Simulation summary

PET-MAD-S 1.6 (machine-learned potential) run on ordered Cd0.5Zn0.5O (space group P3m1), +4.5% (0001) biaxial strain finished: lowest optical phonon frequency at Γ (imaginary shown as negative) = 77.85 cm-1
DFT-PBE run on NbV (space group Pm-3m), on the lattice of NbW (remark: doubtful) finished: near-Fermi-level density of states (DOS, window half-width ≈ 0.2 eV) = 1.835 states/eV per atom, maximum spin magnetic moment on a single atom = 0.471 μB
DFT-PBEsol run on ZrN (space group P6_3/mmc) finished: near-Fermi-level density of states (DOS, window half-width ≈ 0.2 eV) = 0.370 states/eV per atom, Fermi-surface average of v_F = 4.649 10⁵ m/s
DFT-PBEsol run on ordered CdS0.5Se0.5 (space group P4/mmm), +1% (001) biaxial strain finished: unit-cell parameter a = 3.945 angstrom, cell parameter along the c axis = 5.489 angstrom, crystal density = 6.530 g/cc, mean nearest-neighbour (NN) spacing = 2.745 angstrom, shortest Cd nearest-neighbour distance = 2.745 angstrom, maximum distance from Cd to its first-shell neighbors = 2.789 angstrom
DFT-PBEsol run on In3PAsSb (space group Cm), -1.2% (100) biaxial strain finished: unit-cell parameter a = 14.49 angstrom, unit-cell parameter b = 4.291 angstrom, cell parameter along the c axis = 6.068 angstrom, crystal density = 5.546 g/cc, mean nearest-neighbour (NN) spacing = 2.593 angstrom, shortest Sb nearest-neighbour distance = 2.754 angstrom
DFT-PBE run on Sr2ZrTiO6 (space group P4/mmm), at 1.5 GPa finished: electron effective mass = 0.62 m_e
PET-OMat-S (machine-learned potential) run on Ta5P6 (space group P63/mcm), +2% uniaxial strain along [11-20] finished: E(ε) − E(0) = 2.594 meV atom⁻¹, axial stress under uniaxial loading (tensile positive) = 2.526 GPa
DFT-PBEsol run on BaSrTa2O6 (space group Amm2), +0.8% uniaxial strain along [100] finished: E(ε) − E(0) = 0.603 meV atom⁻¹, axial stress under uniaxial loading (tensile positive) = 1.950 GPa